At the HSE06 level, W replacing Ga in GaAs (charge state q = 0, spin S = 1/2) (remark: from a small supercell, whose images affect the defect strongly) shows a nearest-neighbor W–As distance (4 As atoms) of 2.44 Å.